{"compound": "Cd4SSe2Te", "space_group": "Amm2", "method": "PBEsol", "volume [Å3/atom]": 28.7}
{"compound": "CuAu3", "space_group": "I4/mmm", "system": "+2.4% biaxial strain parallel to (100)", "method": "PBEsol", "remark": "without LO-TO splitting", "highest Γ-point phonon frequency [1/cm]": 161}
{"compound": "InSe (indium monoselenide)", "space_group": "C2/m", "method": "r2SCAN+D3(BJ)", "volume [Å3/atom]": 29.4}
{"compound": "BiCaBaPO6", "space_group": "R3", "method": "SOGGA11", "calculated energy gap [eV]": 2.83}
{"compound": "FeVNb", "space_group": "Imma", "method": "HSEsol", "remark": "without LO-TO splitting", "highest Γ-point phonon frequency [1/cm]": 425}
{"compound": "WRu4Al3", "space_group": "I4/mmm", "method": "r2SCAN", "lowest optical-branch frequency at the BZ center (negative for an imaginary mode) [1/cm]": 141.2}
{"compound": "Sr2NbO4", "space_group": "I4/mmm", "method": "PBEsol", "density of states within about 0.2 eV of the Fermi energy [states/eV per atom]": 0.399, "Hill-averaged shear modulus G_H [GPa]": 66.79, "VRH Young's modulus [GPa]": 173.1, "second-order elastic constant C11 [GPa]": 287.6, "second-order elastic constant C12 [GPa]": 54.46, "second-order elastic constant C13 [GPa]": 85.39}
{"compound": "ordered Sn0.5Ge2.5Pb2", "space_group": "R3m", "method": "PET-MAD-S 1.6 (machine-learned potential)", "lowest optical-branch frequency at the BZ center (negative for an imaginary mode) [1/cm]": 22.38}